Q: What does r²SCAN+rVV10 give for orthorhombic SnHfLu2S6 in No. 26?
A: The mass per unit volume is 6.11 g/cm^3, the energy above the convex hull of competing phases is 105 meV atom⁻¹ and the E_coh is 5.49 eV per atom.

Task: estimate the r2SCAN meta-GGA result for orthorhombic LuBaHO2 in No. 19.
Answer: mass per unit volume 7.16 g/cm^3, energy above the convex hull of competing phases 25 meV atom⁻¹ and E_coh 5.55 eV per atom